Computed values

Formula, System, Theory, Remark, Quadrupole coupling C_Q of ⁷¹Ga [MHz], Field-gradient asymmetry η
a-InGaZnO4 cooled at a rate of 3 × 10¹² K/s, "Ga atom (bonded to 4 O at 1.84 to 1.93 Å) (the higher in coupling of 2 such), sample 4, generated by quenching, no defect introduced", r²SCAN, such values missed their lab check; a learned potential made the glass, 13.4, 0.59